At the ωB97M-V/C-PCM//B3LYP-D4 level, the cleavage of the Si–Si bond in the Si cluster model Si(SiH3)2(OH)-SiH3 by aqueous F⁻ (2 added explicit waters, c(etchant) = 1 mol/L, along the associative path) (remark: this method missed its lab check) shows a Gibbs energy change ΔG for forming the prereaction complex from the separated reactants at 25 °C of 3.6 kJ/mol, a free energy of the Si–F bond-forming transition state TS1 relative to the isolated reactants at 25 °C of 29.9 kJ/mol, a free-energy difference at 25 °C (first intermediate, an adduct, minus separated reactants) of 16.8 kJ/mol, a free energy of the second transition state (Si–Si bond breaking) with respect to the isolated reactants at 25 °C of 40.0 kJ/mol, a second-intermediate free energy referenced to the free reactants (bond broken, entering group bonded to the centre, 25 °C) of 34.9 kJ/mol and a Gibbs energy ΔG of the post-reactive complex relative to the reactants at infinite separation (25 °C) of -65.5 kJ/mol.
At the r²SCAN-D4/SMD//B3LYP-D4 level, the H3PO4-facilitated splitting of the Si–N linkage of Si(NH2)2(OH)-N(SiH3)2 (a molecular model of silicon nitride) by water in aqueous media (3 added explicit waters, c(etchant) = 1 mol/L, along the associative path) (remark: this method missed its lab check) shows a Gibbs energy change ΔG for forming the prereaction complex from the separated reactants at 25 °C of -7.8 kJ/mol, a free energy of the Si–O bond-forming transition state TS1 relative to the isolated reactants at 25 °C of -3.3 kJ/mol, a free-energy difference at 25 °C (first intermediate, an adduct, minus separated reactants) of -34.9 kJ/mol, a Gibbs free energy of the second transition state (H transfer) relative to the separated reactants at 25 °C of -21.5 kJ/mol, a ΔG of the second intermediate vs. separated reactants (adduct, 25 °C) of -55.9 kJ/mol and a free-energy change at 25 °C on going from the isolated reactants to the third transition state (formation of the Si-O bond) of -37.1 kJ/mol.